Calculated properties

crystal & space group & system & method & remark & result \\
\hline
Ru2RhNiAl4 & Pmm2, orthorhombic & ε_[100] = -3%, uniaxial & HSE06 & - & density of states within about 0.2 eV of the Fermi energy 0.154 states/eV per atom; strain energy 12.03 meV atom⁻¹; stress along the uniaxial loading direction (positive for tension) -10.04 GPa \\
Ti2FeIr2PdAl2 & P-4m2, tetragonal & (001) in-plane biaxial strain of -1% & HSE12s & - & density of states within about 0.2 eV of the Fermi energy 0.328 states/eV per atom; electron spin polarization in an energy window around E_F 16.08 %; largest single-site spin moment (m_max) 2.975 μB \\
MgCdZnS3 & P3m1 & - & HSEsol & - & calculated energy band gap 2.71 eV \\
ordered Mg0.4Cd0.6Te & I-4m2, tetragonal & - & r²SCAN+D4 & - & lowest Γ-point phonon frequency excluding acoustic modes (imaginary reported as negative) 30.00 cm⁻¹; ⟨ε_∞⟩ 6.301; long-wavelength index of refraction (isotropic average) 2.510 \\
Ca2MnO3 & P-3m1, trigonal & - & PBEsol+SOC & - & largest single-site spin moment (m_max) 4.430 μB; largest absolute orbital contribution to an atom's magnetic moment 0.001 μB \\
Na2LiVS2Se2 & P2, monoclinic & - & HSE06 & doubtful: it includes the strain energy of another functional's geometry & E_mix (ref. Li3VS2Se2 and Na3VS2Se2, both Cmm2) -4.123 meV atom⁻¹ \\
Na2RuCl6 & R-3, rhombohedral & - & PBEsol & - & magnetization M 0.22 Bohr magnetons per atom \\
CaSn2Te3 & P-3m1, trigonal & - & PBEsol & - & average electron effective mass 0.15 m_e \\